{"formula": "HfSnS4", "sg": "P3m1, No. 156", "case": "(0001) biaxial strain, ε = -0.75%", "xc": "HSE06+D3(BJ)", "calculated min. direct gap [eV]": 2.616}
{"formula": "ordered Sc2Se1.75S1.25", "sg": "C2, No. 5", "xc": "evGW0@r²SCAN", "calculated min. direct gap [eV]": 2.268}
{"formula": "KAuO2", "sg": "Cmcm, No. 63", "xc": "DD-r²SCANH", "calculated min. direct gap [eV]": 4.861}
{"formula": "ScAgSSe", "sg": "Cm, No. 8", "case": "(010) biaxial strain, ε = -2%", "xc": "PBE0", "calculated min. direct gap [eV]": 3.069}
{"formula": "ordered Cd0.5Zn0.5S0.25Te0.75", "sg": "Pm, No. 6", "case": "lattice parameters set to Hg2Zn2STe3 values", "xc": "M06-SX", "calculated min. direct gap [eV]": 0.901}
{"formula": "SrLiSF", "sg": "P4/nmm, No. 129", "xc": "HSE06", "calculated min. direct gap [eV]": 4.701, "direction-averaged hole mass mh (harmonic mean) [mₑ]": 0.958}
{"formula": "CdAlAsSe", "sg": "R3m", "case": "-3% biaxial strain in the (0001) plane", "xc": "HSE06", "calculated min. direct gap [eV]": 1.901}
{"formula": "ordered KRbS0.5Se0.5", "sg": "P4mm, No. 99", "xc": "r2SCAN", "calculated min. direct gap [eV]": 2.278}
{"formula": "Ga2AlBP4", "sg": "R3m, No. 160", "case": "(11-20) biaxial strain, ε = -1.5%", "xc": "PBEsol", "calculated min. direct gap [eV]": 0.756}
{"formula": "CuCNSe", "sg": "P6_3mc, No. 186", "case": "lattice parameters set to CuCNS values", "xc": "RS-DDH", "calculated min. direct gap [eV]": 3.407}
{"formula": "PbCd3S4", "sg": "Cm, No. 8", "case": "(100) biaxial strain, ε∥ = +3%, ε⊥ = 0", "xc": "HSE06", "calculated min. direct gap [eV]": 2.508, "strain-induced change in total energy [meV per atom]": 12.99, "average in-plane stress (σxx + σyy)/2 (tensile > 0) [GPa]": 2.468}
{"formula": "hcp Ar", "sg": "P63/mmc", "case": "at 8 GPa", "xc": "GW (G₀W₀@r²SCAN)", "calculated min. direct gap [eV]": 13.65, "measured": "Ar (fcc, Fm-3m) at ambient pressure: band gap 14.2 eV"}
{"formula": "Li2TlAsSe4", "sg": "I-42m", "xc": "LC-ωPBE", "calculated min. direct gap [eV]": 6.255}
{"formula": "NaBiHf2O6", "sg": "Imm2, No. 44", "case": "ε = +2% along [001], all other strain components zero", "xc": "GW (G₀W₀@r²SCAN)", "calculated min. direct gap [eV]": 4.942}
{"formula": "BeTe", "sg": "F-43m", "case": "+1% biaxial strain in the (111) plane", "xc": "PBEsol", "calculated min. direct gap [eV]": 3.524, "measured": "unstrained BeTe (zinc blende, F-43m): smallest direct gap 4.1 eV (300 K, optical reflection)"}
{"formula": "PbTe", "sg": "P6_3/mmc, No. 194", "case": "under uniaxial strain of +0.8% in the [11-20] direction", "xc": "GAM", "calculated min. direct gap [eV]": 0.386, "measured": "unstrained PbTe (rocksalt, Fm-3m): smallest direct gap 0.32 eV (300 K, direct)"}